Computed values

According to HSE06 hybrid DFT, a (1 0 0) slab of Ca-Pd-Au compound Ca3Pd2Au7 (C2/m) (13.5 Å thick) (remark: doubtful: it includes the strain energy of another functional's geometry) has a surface formation energy of 0.9 J/m^2.
At the r2SCAN meta-GGA level, Au_{Zn} in Ba2Zn2AsSbF2 (P4mm) (site fraction 1/8) shows a ΔE_sub of 0.6 eV.
At the r2SCAN+rVV10 level, the (010) surface of SrBiO2Br (P21/m) (10.6 Å film) shows a surface formation energy of 0.7 J/m^2.
At the r2SCAN meta-GGA level, Au_{Ni} in La-Ni-Ga compound La2Ni2Ga (P4/mbm) (site fraction 1/12) shows a ΔE_sub of -1.1 eV.
In experiments on Zn2SiO4 (R-3), the formation enthalpy is -1636.7 kJ/mol, or -2.4233 eV/atom (298 K). At the r2SCAN+D3(BJ) level, willemite (Zn2SiO4) shows an E_f of -2.3 eV per atom.
At the PET-OMat-S (machine-learned potential) level, Ca3ScNBiSb (C2/c) shows a K_0 of 53 GPa.
According to r2SCAN meta-GGA, a neutral Ir-on-Sn antisite in Sr3Ir4Sn4 (I-42m) (33-atom cell, from the pure elements) has a defect formation enthalpy ΔH_f of 1.4 eV.
At the N12-SX level, CoTeBr (C2/m) shows a computed direct gap E_g,dir of 1.815 eV.
At the r2SCAN meta-GGA level, a slab cut parallel to the (001) plane of hafnium titanium vanadium oxide HfTi2VO8 (approximately 10 Å thick, indexed in the ordered unit cell, with S on the outermost O sites) shows an electronic DOS in a window of about ±0.2 eV centered on the Fermi energy of 0.235 states/eV per atom, a DOS spin polarization near E_F of 81.46 % and a largest local spin magnetic moment μ_spin of 1.527 Bohr magnetons.
At the SevenNet-0 (machine-learned potential) level, Sb_{Al} in Ti-Cu-Al compound TiCu2Al (Fm-3m) (site fraction 1/8) shows a ΔE_sub of 0.9 eV.
According to DFT (PBEsol), the Hf-Ru-Pd compound Hf3RuPd2 (P4/mmm) has an elastic constant C33 of 243.4 GPa, an elastic constant C44 of 56.31 GPa, a Poisson's ratio from the Hill-averaged bulk and shear moduli of 0.369, a longitudinal acoustic velocity (polycrystalline average) of 4.264 km s⁻¹, a polycrystalline transverse sound velocity of 1.945 km s⁻¹ and a θ_D from elastic constants of 252.3 K.
According to HSE06 hybrid DFT, Pd_{Au} in Y-Rh-Au compound Y2Rh3Au (R-3m) (site fraction 1/4) has a ΔE_sub of -0.4 eV.
According to GFN1-xTB (tight binding), SnSiGe4C2 (Pm) (remark: doubtful: the cell and its end members may not have kept one structure) has a mixing energy relative to SnSi5C2 and SnGe5C2 in the Pmm2 structure of -83.17 meV per atom.
At the rVV10 level, Al_{Sn} in hafnium tantalum tin sulfide HfTaSn2S8 (C2/m) (site fraction 1/4) shows an electronic DOS in a window of about ±0.4 eV centered on the Fermi energy of 0.372 states/eV per atom.
At the HSE06 hybrid DFT level, a (1 0 0) slab of lutetium thallium fluoride Lu2TlF7 (Cmmm) (3.4 Å thick) shows a computed band gap of 6.8 eV.
At the r2SCAN meta-GGA level, the Co-Ni-Cu-Al compound CoNiCuAl (F-43m) (remark: doubtful: it includes the strain energy of another functional's geometry) shows an E_f of -0.2 eV per atom.
At the DFT (PBEsol) level, a (0001) slab of hexagonal Ho2O3 (11.5 Å thick) (remark: not the ground state) shows an average nearest-neighbor distance ⟨d_NN⟩ of 2.255 Å, a film thickness measured between the outermost atomic centers of 9.906 Å and a closest atom–atom distance of 2.182 Å.
According to r2SCAN meta-GGA, neutral V_{Mn} (next to 4 Ir and 4 Mn) in Mn-Ir-Al compound Mn2IrAl (F-43m) (cell size N_atoms = 32) (remark: doubtful: a reported test of magnetic order or of stability may not show what is said of it) has an average nearest-neighbor outward relaxation at the defect site of -0.281 Å and a largest atomic shift in the host crystal of 0.598 Å.
According to r2SCAN meta-GGA, ordered AgCd2In0.5Ga0.5Se4 (Amm2) has an orientationally averaged effective hole mass (harmonic average) of 0.249 m_0 and a mixing energy relative to AgCd2GaSe4 and AgCd2InSe4 in the I-42m structure of 2.941 meV per atom.
At the SevenNet-0 (machine-learned potential) level, a (1 1 0) slab of titanium molybdenum nitride TiMoN (I41md) (4.4 Å thick) shows a surface formation energy of 2.1 J/m^2.
According to r2SCAN meta-GGA, the tantalum niobium indium sulfide Ta2NbIn2S6 (C2) has an electronic DOS in a window of about ±0.4 eV centered on the Fermi energy of 0.250 states/eV per atom.
At the r2SCAN meta-GGA level, Sc4CN (C2/m) shows a cell parameter a of 10.98 Å, a b lattice parameter of 3.276 Å, a c-axis length of 5.664 Å, a theoretical density of 3.405 g/cm3, an average nearest-neighbor distance ⟨d_NN⟩ of 2.248 Å and a cell angle beta (conventional cell) of 99.91 deg.
According to SevenNet-0 (machine-learned potential), neutral V_{Bi} in Cs-Li-Bi compound Cs2LiBi (Cmcm) (32-atom supercell, referenced to the pure elements) has a defect formation enthalpy ΔH_f of 1.4 eV.
According to HSE06 hybrid DFT, ordered Mg0.875Zn0.125Se0.125Te0.875 (Pmm2) has an E_f of -1.0 eV per atom.